At the r²SCAN with HSE06 band edges level, a Ge vacancy defect (Vac(Ge)) in CaGe4O9 (C2) (4c site (0.22, 0.29, 0.32), most favorable growth conditions for this defect) (remark: further charges may be stable) shows a formation energy with Fermi level at valence band top (charge +3) of 0.24 eV.
At the r²SCAN with HSE06 band edges level, the Rb self-interstitial (Rb(i)) in rubidium molybdenyl iodate (Pna21) (at the chemical potentials of the host's decomposition phases) (remark: further charges may be stable) shows a formation energy with Fermi level at valence band top (charge +1) of -0.21 eV.